Simulation summary

r²SCAN+rVV10 run on orthorhombic PbTe [Cmcm] finished: average Bader volume per Pb atom = 28.2 Å3, average Bader volume per Te atom = 39.4 Å3
r²SCAN+rVV10 run on monoclinic C15H18ClNO4S [P21] finished: 2p-projected electron count per N site in the occupied bands = 3.5, N 2p-band center vs. VBM (occupied states) = -5.15 eV, 3p-projected electron count per S site in the occupied bands = 4.0, S 3p-band center vs. VBM (occupied states) = -2.07 eV, 3p-projected electron count per Cl site in the occupied bands = 5.1, Cl 3p-band center vs. VBM (occupied states) = -2.92 eV
r²SCAN run on rhombohedral Fe6IrGe [R-3m] finished: ρ × λ (worst axis) = 13.4 ×10⁻¹⁶ Ω m², charge-current spin polarization P_j = 76 %
r²SCAN run on tetragonal KCo2S2 [I4/mmm] finished: Co-3d N(E_F) per eV per Co atom = 0.86, S-3p N(E_F) per eV per S atom = 0.035